| Crystal | Space group | System | Functional | Remark | Result |
|---|---|---|---|---|---|
| AlScO3 perovskite | - | (100) facet, 10.4 Å thick film | HISS | - | theoretical Eg^dir 5.694 eV |
| tetragonal Ga2CaSiN4 | I-42m, #121 | (100) facet, 12.3 Å thick film | PET-OMat-S (machine-learned potential) | - | surface energy σ 2.07 J/m² |
| monoclinic AgBrCl | Cm, #8 | two-dimensional crystal, 1 monolayer | r2SCAN+D3(BJ) | - | ΔHf -0.43 eV/atom |
| Ti5Mo3Al4N4 | P3m1 | Ga substituting for Al (site 3 of 4), 25% Ga | DFT (PBEsol) | - | density of electronic states g(E) within roughly 0.4 eV on either side of the Fermi level 0.537 states/eV per atom |
| tetragonal VSiTe | P4/nmm, #129 | two-dimensional crystal, 3 layers thick | DFT-LDA | - | density of electronic states g(E) within roughly 0.2 eV on either side of the Fermi level 0.665 states/eV per atom |
| monoclinic PdAg2F4 | P2_1/c, #14 | (010) facet, 8.7 Å thick film | hybrid DFT (HSE06) | - | CBM depth below vacuum 4.01 eV |
| Ni6Zn2N | Fm-3m | - | hybrid DFT (HSE06) | - | theoretical bandgap 0.00 eV |
| cubic AlZnAuSc | F-43m, #216 | (110) facet, 4.5 Å thick film | r2SCAN+D3(BJ)-ATM+SOC | - | theoretical bandgap 0.00 eV |
| YB | R-3m | Ga substituting for B, 1 in 14 | hybrid DFT (HSE06) | - | density of electronic states g(E) within roughly 0.4 eV on either side of the Fermi level 0.572 states/eV per atom |
| orthorhombic Al2V6C | Immm, #71 | neutral missing vanadium atom (Va_{V}) (14-fold site), pure-element reservoirs, 36-atom supercell | AM05 | doubtful: it includes the strain energy of another functional's geometry | energy of formation 3.58 eV |
| orthorhombic FeTlBr3 | Pnma, #62 | (001) facet, 7.5 Å thick film | optPBE-vdW | - | IP 4.78 eV |
| monoclinic GaTe | C2/m, #12 | substitutional Hg on the Ga site (Hg_{Ga}) (site 1 of 3), doped with 16.7% mercury | rVV10 | doubtful | net spin magnetisation per cell 0.097 μB; maximum atom-resolved spin moment 0.050 μB |